Q: What does PBEsol ΔSCF on r²SCAN+rVV10 geometries give for a surface Mo atom (bonded to 10 Mo, and to 2 C and Co of the adsorbate; 0.2 Å above the adsorbate-free surface's top heavy atom; one of 3 alike) beside intact adsorbed CoCp2 on Mo(110) (clean surface) (coverage 0.89 per nm²) (remark: its lab check passed, but had no case like this; partly dissociated, with a bond stretched by over 18%)?
A: The Mo 3d5/2 core-level binding energy relative to EF (calibrated against one experimental peak) is 227.79 eV and the EB(Mo 3d5/2) − EB(substrate Mo 3d5/2) is -0.11 eV.